PET-OMat-S (machine-learned potential) gives the Nb-Al compound NbAl (Cmcm, orthorhombic) a formation energy of -0.27 eV/atom. PBEsol+D3(BJ) predicts that ordered In0.75Al0.25Sb (Amm2, orthorhombic) has a theoretical band gap of 0.00 eV. DFT-r2SCAN predicts that PbMgSeTe (R3m) has a hole mass (harmonic mean over directions) of 0.299 m_e. DFT-PBEsol gives Mg2Zn5Se7 (magnesium zinc selenide) (R3m, rhombohedral) a formation energy of -0.81 eV/atom.